Computed values

1. wurtzite AlAs (space group P63mc), (11-20) surface, 6.0 Å film: PBEsol surface energy 0.78 J/m²
2. NbMo, (010) film, about 9 Å thick ({110} on the underlying cubic axes): PBE density of electronic states g(E) within roughly 0.2 eV on either side of the Fermi level 0.959 states/eV per atom
3. InKS<sub>2</sub> (11-20) (space group R-3m), 7.9 Å film: PBE ionization energy 5.24 eV
4. ordered In<sub>0.5</sub>Ga<sub>0.5</sub>S (space group R3m), neutral Vac<sub>S</sub> (next to 3 Ga), 28-atom cell, from the pure elements: MACE-MPA-0+D3(BJ) (machine-learned potential) defect formation enthalpy ΔH<sub>f</sub> 3.17 eV
5. LuN, (001) film, about 10 Å thick, with Sc for the outermost Lu: PBE avg. NN distance r<sub>NN</sub> 2.214 Å, vertical distance between the top and bottom atoms 6.878 Å, first-neighbor distance from a substitutional site to the film's host atoms 2.189 Å
6. ordered K<sub>0.5</sub>Li<sub>0.5</sub>Ta<sub>0.5</sub>Nb<sub>0.5</sub>O<sub>3</sub> (space group R3): PBE formation energy per atom -2.59 eV/atom
7. Ga7AlSb2PAs5 (space group Pm): PBEsol ΔH<sub>mix</sub> relative to Ga<sub>7</sub>AlP<sub>3</sub>As<sub>5</sub> (Pm) and Ga<sub>7</sub>AlSb<sub>3</sub>As<sub>5</sub> (Pm) 13.06 meV/atom
8. Ru<sub>2</sub>Si<sub>3</sub>WZr<sub>3</sub> (010) (space group Amm2), 17.7 Å film: PBEsol surface energy 2.74 J/m²
9. As<sub>2</sub>Cl<sub>2</sub>VZr (space group Pm): PBE+D3(BJ) net spin moment 0.16 μB/atom
10. η2-AlCu (space group C2/m), (100) surface, 8.8 Å film: PBEsol surface energy 1.56 J/m²
11. Nb<sub>2</sub>O<sub>8</sub>TaV (space group P-1): PBEsol (remark: doubtful: it includes the strain energy of another functional's geometry) formation energy per atom -2.60 eV/atom
12. BaNbO<sub>6</sub>Sb (space group P312): revPBE electron effective mass m* 0.67 mₑ
13. zinc-blende copper(I) chloride (110) (space group F-43m), 11.2 Å film: HSE06 ionization energy 6.63 eV
14. Br<sub>5</sub>Mg<sub>4</sub>P (10-10) (space group P-62m), 20.4 Å film: PBE0@PBE calculated E<sub>g</sub> (direct) 3.987 eV
15. ZnSiO<sub>3</sub> (zinc metasilicate) (space group C2/m), (001) slab, 5.5 Å film: WC CBM depth below vacuum 4.39 eV
16. GeMoSi<sub>5</sub>W<sub>2</sub> (space group Cm): PBE (remark: doubtful) density of electronic states g(E) within roughly 0.2 eV on either side of the Fermi level 0.103 states/eV per atom